Computed values

According to DFT (r2SCAN), an In atom (bonded to 6 O; 3.04 Å from the defect) at interstitial H (charge +1; as a hydroxyl; nearest metals Zn at 2.4 Å, Ga at 2.5 Å, Ga at 2.5 Å, In at 2.6 Å and In at 3.0 Å) in a-InGaZnO4 (low density, 5.53 g/cc) (remark: such values missed their lab check, which had only other elements; a learned potential made the glass) has a ¹¹⁵In NQCC (C_Q) of 145 MHz and an EFG asymmetry parameter η of 0.44.